Crystal  System  Functional  Remark  log10 of the reaction rate per free site in s⁻¹ from the gas at 1 Torr and 100 °C  log10 of the reaction rate per free site in s⁻¹ from the gas at 1 Torr and 200 °C  log10 of the reaction rate per free site in s⁻¹ from the gas at 1 Torr and 300 °C  log10 of the reaction rate per free site in s⁻¹ from the gas at 1 Torr and 400 °C  lg(k/s⁻¹), adsorbed state → TS, at 100 °C  lg(k/s⁻¹), adsorbed state → TS, at 200 °C
α-cristobalite SiO2(101) with 4.9 single silanols per nm²  reaction W(CO)6 → W(CO)5* + CO (neutral ligand's displacement), 1.63 nm² cell  transition-state theory on rev-vdW-DF2//r²SCAN+rVV10  not checked against measurements  -14.2  -11.0  -8.9  -7.4  -7.0  -2.8